First-principles data

Cu5 Pd1 Zn6 (P3̄m1) | r2SCAN | electron-phonon resistivity at 300 K 6.0 uOhm cm
HgCdI4 (I-4), wavelength: 1550 | crystal optics for second-harmonic generation (r2SCAN's bands, shifted to HSE06's gap) | Δn at 1550 nm 0.049 | shortest wavelength generated by phase-matched frequency doubling 796 nm
CdTe3 (C2/c) | r2SCAN+rVV10 | bulk modulus K 26 GPa
Ag2 Te8 V5 Zr1 (P1̄) | HSE06 | calculated band gap 1.29 eV